compound	space group	method	theoretical band gap [eV]
In11Si12AsSe36	P321	HSE06+D3	1.55
Mo2Sc2MgBa5O15	Immm, orthorhombic	HSE06	3.09
SiTeS	P21/c, monoclinic	HSE06	2.67
PtBa4Se3	I4/mmm, tetragonal	HSE06	2.74